* SnGe3 in R3m: optB88-vdW DOS near E_F (about ±0.2 eV) 0.069 states/eV per atom
* CdHg3SeTe3 in Amm2: PBEsol+D3(BJ) arithmetic mean of the Voigt and Reuss shear moduli 12.66 GPa, E_VRH 34.97 GPa, Hill-averaged Poisson ratio 0.381, polycrystalline longitudinal sound velocity 2.926 km s⁻¹, S-wave velocity of the polycrystalline material 1.283 km s⁻¹, Debye temperature (elastic) 136.2 K